RPBE at r2SCAN's lattice run on α-quartz SiO2, F_O–C_Si complex, charge -1, C1 symmetry, local vibrational mode: the highest of 3, in a phonon gap (remark: its lab check passed, but had no case like this) finished: harmonic wavenumber = 954 cm⁻¹
RPBE//r2SCAN+rVV10 run on otherwise hydrogen-terminated Si(110) surface, reaction SiCl3* + H* → SiCl2* + HCl(g) (elimination from an adsorbed fragment; the group's Cl leaves with the other site's H, and its Si atom bonds to that site) at two bonded surface atoms (Si-SiCl3 and Si-H), 1.25 nm² cell (remark: not checked against measurements) finished: energy of the separated products relative to the initial state = 1.88 eV, reaction energy (to the adsorbed products, before desorption) = 2.01 eV, desorption energy E_des of the gaseous product = -0.12 eV